Simulation summary

Task: estimate the r2SCAN+rVV10 result for a neutral Ga monovacancy (VGa) in Cs6 Ga1 Sb3 [P21/m] (Ga-rich) (remark: ends as Sb on Ga's site beside a vacancy of Sb).
Answer: formation energy of the unrelaxed defect 2.87 eV and change in net magnetic moment 1 Bohr magnetons

Q: What does r2SCAN give for a neutral Ba monovacancy (VBa) in B6 Ba3 O16 Si2 [P-1] (under Ba-rich growth conditions, 1a site at x = 0, y = 0, z = 0)?
A: The formation energy of the unrelaxed defect is 11.39 eV and the change in net magnetic moment is 2 Bohr magnetons.

Task: estimate the r2SCAN result for a neutral Al vacancy in Cu7Al [Fm-3m] (Al-rich).
Answer: formation energy of the unrelaxed defect 2.09 eV and change in net magnetic moment 0.0 Bohr magnetons

Q: What does r2SCAN give for a neutral Ga monovacancy (VGa) in Ga1 Pt1 Zr1 [P-62c] (Ga-rich) (remark: ends as Pt on Ga's site beside a vacancy of Pt)?
A: The formation energy of the unrelaxed defect is 2.73 eV and the change in net magnetic moment is 0.0 Bohr magnetons.

Q: What does r2SCAN give for a neutral Ca monovacancy (VCa) in ordered CaMg0.5Zn2.5 [Cmcm] (under Ca-rich growth conditions, 4a site at x = 0, y = 0, z = 0)?
A: The formation energy of the unrelaxed defect is 2.28 eV.

Task: estimate the r2SCAN result for a neutral In monovacancy (VIn) in Ba1 In4 Ir1 [Pmma] (Wyckoff position 2f at (0.25, 0.5, 0.06), in the In-rich limit).
Answer: formation energy of the unrelaxed defect 1.68 eV and change in net magnetic moment 0.0 Bohr magnetons

Q: What does r2SCAN give for a neutral Si monovacancy (VSi) in Fe1 Si3 Tm3 [C2/m] (4i site at (0.39, 0, 0.92), Si-rich conditions)?
A: The formation energy of the unrelaxed defect is 2.77 eV and the change in the non-4f part of the net moment is 0.0 Bohr magnetons.

Task: estimate the r2SCAN result for a neutral W monovacancy (VW) in ordered W0.25Mo0.75 [Fm-3m] (W-rich).
Answer: formation energy of the unrelaxed defect 3.28 eV and change in net magnetic moment 0.0 Bohr magnetons

Task: estimate the r2SCAN result for a neutral S monovacancy (VS) in Ag1 In1 S2 [R-3m] (S-rich).
Answer: formation energy of the unrelaxed defect 2.44 eV and change in net magnetic moment 0.0 Bohr magnetons

Task: estimate the r2SCAN result for a neutral Si vacancy in MgIr3Si7 [R-3c] (site 36f at 0.01 0.2 0.14, Si-rich).
Answer: formation energy of the unrelaxed defect 2.42 eV and change in net magnetic moment 0.0 Bohr magnetons

Task: estimate the r2SCAN result for a neutral V vacancy in Co2VGa [Fm-3m] (V-rich) (remark: ends as Co on V's site beside a vacancy of Co).
Answer: formation energy of the unrelaxed defect 3.42 eV and change in net magnetic moment 1 Bohr magnetons

Q: What does r2SCAN+rVV10 give for a neutral S vacancy in Cu2HgSnTe3S [Cm] (S-rich)?
A: The formation energy of the unrelaxed defect is 2.93 eV and the change in net magnetic moment is 0.0 Bohr magnetons.